Calculated properties

Formula & System & Method & Remark & Energetically favoured charge state with E_F at the top of the GaN valence band [e] & Favored charge state under n-type-limit conditions, E_F = E_C of GaN [e] \\
\hline
S replacing N near the interface of SiO2 on the polar GaN surfaces & 3.9 Å from the SiO2/Ga-face GaN(0001) interface (interface 1), on the GaN side & TASK & one site in one model; shallow levels aren't counted & 1 & -1 \\